According to HSE06 ΔSCF on r2SCAN+rVV10 geometries, a surface Si atom (bonded to 3 N, and to O of the adsorbate; 0.2 Å below the adsorbate-free surface's top heavy atom) beside intact adsorbed HCOOH on adsorbate-free β-Si₃N₄(0001) (coverage 0.67 per nm²) (remark: its lab check passed, but had no case like this; the surface is metastable, as it has a lower form; at best metastable, as a reacted form is lower) has a core-level Si 2p3/2 binding energy (from the vacuum level of the adsorbate-free surface, calibrated to one measured line) of 106.61 eV and a core-level Si 2p3/2 binding-energy shift (relative to the substrate's own line) of -0.21 eV.
According to HSE06 ΔSCF on r2SCAN+rVV10 geometries, a Si atom (bonded to 2 N and 2 C) of intact adsorbed SiMe2(NMe2)2 on bare, unpassivated (100) MgO (coverage 0.71 per nm²) (remark: its lab check passed, but had no case like this) has a core-level Si 2p3/2 binding energy (from the vacuum level of the adsorbate-free surface, calibrated to one measured line) of 106.28 eV.
At the PBEsol ΔSCF on r2SCAN+rVV10 geometries level, a surface Si atom (bonded to Si and 2 Ge, and to Cl of the adsorbate; 0.4 Å below the adsorbate-free surface's top heavy atom) beside reacted TiCl4 (split into Cl3Ti (on Ge and Si) and Cl (on Si)) on bare Si0.5Ge0.5(100), with buckled dimers (p(2×2)) (coverage 0.82 per nm²) (remark: its lab check passed, but had no case like this; one random arrangement of the alloy; other products may be lower) shows a core-level Si 2p3/2 binding energy (from the vacuum level of the adsorbate-free surface, calibrated to one measured line) of 104.78 eV and a core-level Si 2p3/2 binding-energy shift (relative to the substrate's own line) of 0.49 eV.
At the r2SCAN ΔSCF on r2SCAN+rVV10 geometries level, a Si atom (bonded to 2 C and Cl, and to O of the surface) of intact adsorbed SiMe2Cl2 on hydroxylated (-111) face of monoclinic-phase HfO₂ bearing 2.3 terminal and 2.3 bridging OH groups per square nanometer (coverage 0.76 per nm²) (remark: its lab check passed, but had no case like this; partly dissociated, with a bond stretched by over 18%; at best metastable, as a reacted form is lower) shows a core-level Si 2p3/2 binding energy (from the vacuum level of the adsorbate-free surface, calibrated to one measured line) of 107.19 eV.
At the PBEsol ΔSCF on r2SCAN+rVV10 geometries level, a Si atom (in C2H7O3Si; bonded to O and 2 C, and to O of the surface) of the adsorbed product of the step O-SiHMe2* + O3 → O-SiMe2(OOOH)* (earlier: SiH2Me2 binds at O-H and loses H as H2) on hydroxylated α-cristobalite SiO₂(101) (single silanols, 4.9 OH/nm²) (coverage 0.61 per nm²) (remark: its lab check passed, but had no case like this; the product may have lower forms) shows a core-level Si 2p3/2 binding energy (from the vacuum level of the adsorbate-free surface, calibrated to one measured line) of 107.02 eV and a core-level Si 2p3/2 binding-energy shift (relative to the substrate's own line) of -1.38 eV.
According to r2SCAN ΔSCF on r2SCAN+rVV10 geometries, a Si atom (bonded to 2 H and 2 Cl, and to 2 O of the surface) of intact adsorbed SiH2Cl2 on hydroxylated monoclinic ZrO₂ (-111) facet with 4.5 μ-OH groups per nm² (coverage 0.75 per nm²) (remark: its lab check passed, but had no case like this; at best metastable, as a reacted form is lower; a bond of the surface opens) has a core-level Si 2p3/2 binding energy (from the vacuum level of the adsorbate-free surface, calibrated to one measured line) of 106.27 eV.
According to r2SCAN ΔSCF on r2SCAN+rVV10 geometries, a Si atom (bonded to 3 Cl and Si; one of 2 alike) of intact adsorbed Si2Cl6 on bare TiO₂ anatase (101) surface (coverage 0.86 per nm²) (remark: its lab check passed, but had no case like this; at best metastable, as a reacted form is lower) has a core-level Si 2p3/2 binding energy (from the vacuum level of the adsorbate-free surface, calibrated to one measured line) of 108.78 eV.
At the RPBE ΔSCF on r2SCAN+rVV10 geometries level, a surface Si atom (bonded to 4 Ni and Si, and to C of the adsorbate; 0.2 Å above the adsorbate-free surface's top heavy atom) beside intact adsorbed HCHO on pristine NiSi(010) in the Pnma setting with b as the smallest lattice parameter (coverage 0.89 per nm²) (remark: its lab check passed, but had no case like this; the thin slab distorts; the surface is metastable, as it has a lower form) shows a core-level Si 2p3/2 binding energy (from the Fermi level, calibrated to one measured line) of 99.32 eV and a core-level Si 2p3/2 binding-energy shift (relative to the substrate's own line) of -0.36 eV.